monoclinic AlNbO8ScTa (P2) by rSCAN (remark: doubtful: it includes the strain energy of another functional's geometry) => ΔH_mix relative to Sc2TaNbO8 (P2) and Al2TaNbO8 (P2) 22.69 meV/atom
rhombohedral CNNbTa (11-20) surface (R3m), 4.7 Å slab by optB88-vdW => N(E) within ~0.2 eV of EF 0.635 states/eV per atom
hcp lanthanum metal (P63/mmc) by DFT-PBEsol => N(E) within ~0.2 eV of EF 1.839 states/eV per atom, average vF 3.768 10⁵ m/s
rhombohedral Ga2SeTe (R3m), two-dimensional crystal, 1L by PBE+D3(BJ) => mean nearest-neighbor separation 2.514 Å, out-of-plane distance between the outermost atoms 4.908 Å, lattice parameter a 3.930 Å
tetragonal Al3Sn (I4/mmm) by DFT-PBEsol => cell volume per atom 19.0 Å3/atom
monoclinic Ag3Au2Ni3Sn4 (P2/m) by DFT-r2SCAN => N(E) within ~0.4 eV of EF 0.368 states/eV per atom
platinum ditelluride, two-dimensional crystal by HSE06@PBE => calculated band gap Eg 1.05 eV
monoclinic MoO6TiZn (010) surface (Cm), 3.7 Å slab by DFT (LDA) => IP 7.60 eV